DFT results

When p-type transport in tetragonal LiSiBO$_4$ [I$\bar{4}$, #82] is calculated with r2SCAN+SOC, the Seebeck coefficient at 600 K and a carrier concentration of 1e+18 cm⁻³ is 857 μV K⁻¹, the Seebeck coefficient at 600 K and a carrier concentration of 1e+19 cm⁻³ is 659 μV K⁻¹, the Seebeck coefficient at 600 K and a carrier concentration of 1e+20 cm⁻³ is 461 μV K⁻¹ and the Seebeck coefficient at 600 K and a carrier concentration of 1e+21 cm⁻³ is 266 μV K⁻¹.

We ran r2SCAN+SOC on p-type transport in tetragonal Sr$_8$P$_5$F [I$\bar{4}$, #82] and found that its Seebeck coefficient at 600 K and a carrier concentration of 1e+18 cm⁻³ is 643 μV K⁻¹, its Seebeck coefficient at 600 K and a carrier concentration of 1e+19 cm⁻³ is 445 μV K⁻¹, its Seebeck coefficient at 600 K and a carrier concentration of 1e+20 cm⁻³ is 252 μV K⁻¹ and its Seebeck coefficient at 600 K and a carrier concentration of 1e+21 cm⁻³ is 84 μV K⁻¹.

When p-type transport in orthorhombic SrZrSe$_3$ [Pnma, #62] is calculated with HSE06+SOC, the Seebeck coefficient at 600 K and a carrier concentration of 1e+18 cm⁻³ is 484 μV K⁻¹, the Seebeck coefficient at 600 K and a carrier concentration of 1e+19 cm⁻³ is 292 μV K⁻¹, the Seebeck coefficient at 600 K and a carrier concentration of 1e+20 cm⁻³ is 130 μV K⁻¹ and the Seebeck coefficient at 600 K and a carrier concentration of 1e+21 cm⁻³ is 46 μV K⁻¹.

We ran r2SCAN+SOC on p-type transport in tetragonal BaSrMg$_2$F$_8$ [I$\bar{4}$, #82] (remark: The holes are so heavy that they may hop rather than move in bands, which the calculation assumes) and found that its Seebeck coefficient at 600 K and a carrier concentration of 1e+18 cm⁻³ is 863 μV K⁻¹, its Seebeck coefficient at 600 K and a carrier concentration of 1e+19 cm⁻³ is 665 μV K⁻¹, its Seebeck coefficient at 600 K and a carrier concentration of 1e+20 cm⁻³ is 467 μV K⁻¹ and its Seebeck coefficient at 600 K and a carrier concentration of 1e+21 cm⁻³ is 270 μV K⁻¹.

We ran HSE06+SOC on p-type transport in hexagonal Rb$_2$Si$_4$O$_9$ [P6$_3$/m, #176] and found that its Seebeck coefficient at 600 K and a carrier concentration of 1e+18 cm⁻³ is 769 μV K⁻¹, its Seebeck coefficient at 600 K and a carrier concentration of 1e+19 cm⁻³ is 570 μV K⁻¹, its Seebeck coefficient at 600 K and a carrier concentration of 1e+20 cm⁻³ is 372 μV K⁻¹ and its Seebeck coefficient at 600 K and a carrier concentration of 1e+21 cm⁻³ is 178 μV K⁻¹.

When free carriers (electrons) in thiogallate-type CdAl$_2$Se$_4$ is calculated with r2SCAN+SOC, the Seebeck coefficient at 600 K and a carrier concentration of 1e+18 cm⁻³ is -393 μV K⁻¹, the Seebeck coefficient at 600 K and a carrier concentration of 1e+19 cm⁻³ is -204 μV K⁻¹ and the Seebeck coefficient at 600 K and a carrier concentration of 1e+20 cm⁻³ is -68 μV K⁻¹.

We ran HSE06+SOC on holes in ZrSnO4 [Cmmm] and found that its Seebeck coefficient at 600 K and a carrier concentration of 1e+18 cm⁻³ is 656 μV K⁻¹, its Seebeck coefficient at 600 K and a carrier concentration of 1e+19 cm⁻³ is 458 μV K⁻¹, its Seebeck coefficient at 600 K and a carrier concentration of 1e+20 cm⁻³ is 265 μV K⁻¹ and its Seebeck coefficient at 600 K and a carrier concentration of 1e+21 cm⁻³ is 106 μV K⁻¹.

We ran r2SCAN+SOC on p-type transport in orthorhombic BaLaAgTeS$_2$ [Cmcm, #63] and found that its Seebeck coefficient at 600 K and a carrier concentration of 1e+18 cm⁻³ is 611 μV K⁻¹, its Seebeck coefficient at 600 K and a carrier concentration of 1e+19 cm⁻³ is 412 μV K⁻¹, its Seebeck coefficient at 600 K and a carrier concentration of 1e+20 cm⁻³ is 216 μV K⁻¹ and its Seebeck coefficient at 600 K and a carrier concentration of 1e+21 cm⁻³ is 55 μV K⁻¹.